First-principles data

- NbSe2 [R-3m]: DFT (LDA) frequency of the lowest Γ-point optical mode (negative values denote imaginary frequencies) 150.2 cm-1
- CaNi3Al2 [P6/mmm]: SevenNet-l3i5 (machine-learned potential) polycrystalline shear modulus in the Voigt-Reuss-Hill approximation 59.15 GPa, E$_{Hill}$ 151.6 GPa, elastic stiffness coefficient c$_{11}$ 181.6 GPa, elastic stiffness coefficient c$_{12}$ 63.43 GPa, elastic stiffness coefficient c$_{13}$ 85.92 GPa, elastic stiffness coefficient c$_{33}$ 219.3 GPa